Calculated properties

Task: estimate the DFT (PBEsol) result for FeCo2NiPd (#2).
Answer: average distance d_avg from Pd to the 12 nearest atoms 2.566 Å

Task: estimate the DFT (r2SCAN) result for V_Ta× in Ti2TaGe2 (#127) (30-atom simulation cell).
Answer: density of states within about 0.4 eV of the Fermi energy 0.555 states/eV per atom

Task: estimate the GAM result for Fe3Co2Pt4 (#12).
Answer: net magnetization 1.6 Bohr magnetons per atom

Task: estimate the DFT (r2SCAN) result for a neutral Ni vacancy in Sr2FeNiO6 (Fm-3m) (40-atom cell) (remark: doubtful).
Answer: spin polarisation in the vicinity of the Fermi level -39.44 %

Task: estimate the revTPSS result for a (110)-oriented surface of Li2SiO3 (#36) (t_film = 9.3 Å).
Answer: IP 5.7 eV

Q: What does PBEsol+DMFT give for V_Hf× (14-fold site) in Hf4FeZn3 (#123) (32-atom simulation cell)?
A: The largest local d moment surviving at long times in the paramagnet is 0.373 μ_B and the max. d-shell μ_inst is 1.724 μ_B.

Task: estimate the DFT (PBEsol) result for a (001) thin film of LaIrGe (around 10 Å in thickness, indices relative to the ordered structure's axes, outermost La exchanged for Sc).
Answer: workfunction 4.2 eV

Task: estimate the TM result for the (100) surface of TlSe-type InGaTe2 (I4/mcm) (12.4 Å film) (remark: doubtful: it includes the strain energy of another functional's geometry).
Answer: surface formation energy 0.3 J/m²

Q: What does DFT (PBEsol) give for YNiP2 (I-4m2)?
A: The enthalpy of formation is -1.1 eV per atom.

Task: estimate the DFT (r2SCAN) result for LaAuN (P4/nmm).
Answer: cell volume per atom 18 Å^3/atom

Task: estimate the hybrid DFT (HSE06) result for a (001)-oriented surface of Mg2IrZn2 (#15) (t_film = 6.6 Å).
Answer: workfunction 3.5 eV

Task: estimate the DFT (PBEsol) result for V_Rh× (site 2 of 2) in Ba2Rh (#164) (36-atom simulation cell).
Answer: density of states within about 0.4 eV of the Fermi energy 0.677 states/eV per atom

Task: estimate the HISS result for Ru substituting for Rh (site 1 of 4) in Mg2Rh9Zn (P4/mmm) (1 in 36).
Answer: density of states within about 0.4 eV of the Fermi energy 0.593 states/eV per atom

Task: estimate the hybrid DFT (HSE06) result for a neutral Mg vacancy (site 1 of 3) in Mg3Cd3Se4Te2 (P1) (24-atom cell) (remark: doubtful).
Answer: net spin magnetization integrated over the cell 2 μ_B

Task: estimate the DFT (r2SCAN) result for P substituting for O (site 5 of 7) in Zn3Mo2O9 (P21/m) (1 in 36).
Answer: substitution energy E_sub 5.2 eV

Task: estimate the hybrid DFT (HSE06) result for a (001)-oriented surface of IrBiO4 (#14) (t_film = 11.0 Å) (remark: doubtful: it includes the strain energy of another functional's geometry).
Answer: surface formation energy 0.7 J/m²